Cu₂AuSn (space group No. 59) | PBEsol | shear elastic modulus 30 GPa | E 83 GPa
AcAgO₂ (space group No. 166) | r2SCAN | shear elastic modulus 21 GPa | E 58 GPa
ZnCr4N5 (space group I4/m) | r2SCAN | shear elastic modulus 160 GPa | E 397 GPa
Ba₂Nb₅O₉ (space group No. 123) | r2SCAN | shear elastic modulus 116 GPa | E 290 GPa
Fe6GaGe (space group P4/mmm) | r2SCAN | shear elastic modulus 40 GPa | E 111 GPa
Ba₂Fe₆O₁₁ (space group No. 174) | r2SCAN+U | shear elastic modulus 29 GPa | E 77 GPa
GdCuO₂ (space group No. 166) | r2SCAN | shear elastic modulus 33 GPa | E 90 GPa
ZrPS₄Cl (space group No. 2) | r2SCAN+rVV10 | shear elastic modulus 10 GPa | E 26 GPa